Calculated properties

Within HSE06, Cd2Au2O7 (Fd-3m, cubic) is found to have a calculated min. direct gap of 1.33 eV, a crystal density of 9.16 g cm⁻³ and a decomposition energy ΔEd (compound minus competing phases) of 241 meV per atom.
Zn2AsN3 (Cmc21, orthorhombic) was studied in G₀W₀@r2SCAN, before the exciton, where its calculated QP gap Eg (G₀W₀, no e–h interaction) equals 3.15 eV.
Nb8CuCd (P4mm, tetragonal) (spin-orbit: if heavy) was studied in anisotropic Eliashberg theory in r2SCAN, where its anisotropic Eliashberg Tc (r2SCAN, with any spin-orbit correction) equals 7.5 K.
CsPbSb (P3m1, trigonal) (temperature: 600, bands: hse06, carriers: holes, doping: 19) was studied in AMSET without the carriers' screening of phonons (r2SCAN's bands fitted to HSE06's, with spin-orbit coupling), where its AMSET hole drift mobility at T = 600 K equals 160 cm²/(V s), its AMSET hole mobility along the second-best axis at 600 K equals 195 cm²/(V s), its POP share of the total hole scattering rate at 600 K (pure crystal) equals 85 %, its polar optical phonon scattering rate of holes in the pure crystal at 600 K equals 45.6 per ps, its hole mobility at p = 10¹⁹ cm⁻³ and 600 K (AMSET) equals 116 cm²/(V s) and its AMSET electrical conductivity at 600 K for a hole concentration of 10¹⁹ cm⁻³ equals 193 S/cm.
ZrNbO3N (P21, monoclinic) was studied in HSE06 (remark: without LO-TO splitting), where its highest-frequency Γ mode without LO–TO splitting equals 808 cm⁻¹.
(NO2)B2F7 (C2, monoclinic) was studied in BSE on r2SCAN, where its O K-edge linear dichroism equals 11.78 Mb and its E_CBM − E_peak for the first O K-edge XANES peak (BSE) equals 8.9 eV.
Within HSE06, TlBaLaSi3O9 (Cc, monoclinic) is found to have a calculated min. direct gap of 5.59 eV and a calculated SOC-corrected band gap of 5.26 eV.
Within r2SCAN+U, Mn5Ti3Ge2O20 (P2/m) (remark: the magnetic order is undecided) is found to have a magnetic moment of 0.10 μB per atom.
Within r2SCAN, BaIr4B4 (P42/n) is found to have a shear modulus of elasticity of 89 GPa and a Young's modulus of elasticity of 236 GPa.
Within DD-RSH-CAM with spin-orbit coupling, Mg2Zr5O12 (P-1, triclinic) is found to have a calculated minimum direct energy gap less the fundamental gap with the dielectric-dependent range-separated hybrid DD-RSH-CAM of 0.06 eV.
Within G₀W₀@r2SCAN, CsIn3F6 (Fm-3m, cubic) is found to have a quasiparticle band narrowing at the Fermi energy (G₀W₀ on top of r²SCAN) of -4 %, an occupied bandwidth from G₀W₀ on top of r²SCAN of 1.96 eV and a G0W0 quasiparticle weight at the Fermi level (r2SCAN starting point) of 0.60.
Hf2BeB3 (Fmmm, orthorhombic) was studied in the Boltzmann equation for a metal (on r2SCAN's electron-phonon coupling, with PBEsol's spin-orbit correction), where its r2SCAN electron mean free path at 300 K, including any spin-orbit correction equals 13.8 nm, its resistivity due to electron-phonon scattering at 300 K equals 11.85 μΩ cm, its 300 K resistivity of 8-nm-wide square nanowires from r2SCAN, corrected for spin-orbit interaction where applicable equals 24.6 μΩ cm, its Drude momentum relaxation time of electrons at 300 K in r2SCAN, with any spin-orbit coupling correction included equals 18.9 fs, its ratio of worst-direction to best-direction resistivity in r2SCAN, after any SOC correction equals 1.17 and its phonon-limited resistivity at 300 K along the most conductive direction (r2SCAN, with any spin-orbit correction) equals 10.80 μΩ cm.